Compound; Symmetry; Theory; Remark; net magnetization [μ_B/atom]
Sn3La5C; P6_3/mcm; r²SCAN; -; 0.10
RhSbTe; P2_13; r²SCAN+rVV10; -; 0.00
CaMgGa3; I-4m2; r²SCAN; -; 0.00
Bi6O8S; C2/m; r²SCAN; -; 0.00
Sc7La8SrO24; P-1; HSE; the magnetic order is undecided; 0.03
Ce2TlO2; I4/mmm; r²SCAN+rVV10; -; 0.00
Cd2RuDy2; I4/mmm; r²SCAN; 4f moments left out; 0.00
La32N31Te; Pm-3m; r²SCAN; -; 0.00
Mn3Zn2O8; P4_332; r²SCAN; the magnetic order is undecided; 0.00
AgPd2Na; I4/mmm; r²SCAN; -; 0.00
chalcopyrite SnBeAs2; -; r²SCAN; -; 0.00
Sc11Ir4; Fm-3m; r²SCAN; -; 0.00